compound & space group & system & method & remark & result \\
\hline
AgCu$_3$O$_2$(0001) slab & #166 & 9.2-Å-thick slab & PBEsol+U+D3 & - & calculated E$_g$^dir 1.024 eV \\
Pt2Mo-type VNi$_2$(001) slab & #71 & 7.5-Å-thick slab & WC & doubtful: it includes the strain energy of another functional's geometry & surface energy 3.05 J/m² \\
Zr$_2$Si$_2$SO$_7$ & #8 & - & PBE & - & hole effective mass m$_h$* harmonically averaged over directions 1.669 m_e \\
Zr5CN4 & R-3m & - & LDA & doubtful: it includes the strain energy of another functional's geometry & formation energy -1.95 eV per atom \\
zinc-blende GaAs & F-43m & neutral As-on-Ga antisite, 54-atom cell & PBE & doubtful & total magnetization of the cell 0.250 Bohr magnetons; largest local magnetic moment (spin contribution) 0.023 Bohr magnetons \\
Ru$_2$Ir$_5$Co$_5$ & #156 & Ru-site Pt (Pt$_{\mathrm{Ru}}$) (next to 6 Co and 6 Ru), 16.7% Pt-doped & PBEsol & - & mean density of states in a window of roughly ±0.4 eV centred on E$_F$ 1.174 states/eV per atom; spin polarisation of the electronic states near the Fermi level -1.81 %; total magnetization of the cell 24.1 Bohr magnetons; largest local magnetic moment (spin contribution) 1.680 Bohr magnetons \\
TaTiSi$_2$(100) slab & #65 & 8.9-Å-thick slab & WC & - & vacuum work function 4.11 eV \\
ordered PtS$_{0.5}$Se$_{1.5}$ & #8 & - & r2SCAN+rVV10 & - & mean density of states in a window of roughly ±0.2 eV centred on E$_F$ 0.078 states/eV per atom \\
NbW$_3$Se$_8$ & #25 & neutral missing Se atom (V$_{\mathrm{Se}}$) (site 4 of 4), 24-atom simulation cell, with respect to the elemental phases & SevenNet-0 (machine-learned potential) & doubtful: it includes the strain energy of another functional's geometry & formation energy E$_f$ 2.32 eV \\
1T-TaS2 & P-3m1 & sheet, 3 layers & PBE+D3(BJ) & - & cleavage energy E$_{cl}$ 0.61 J/m² \\
TiSnO$_4$ & #88 & - & SevenNet-l3i5 (machine-learned potential) & - & formation energy -2.20 eV per atom \\
La$_2$Ni$_2$In(100) slab & #127 & 7.5-Å-thick slab & PBEsol & - & mean density of states in a window of roughly ±0.2 eV centred on E$_F$ 0.717 states/eV per atom \\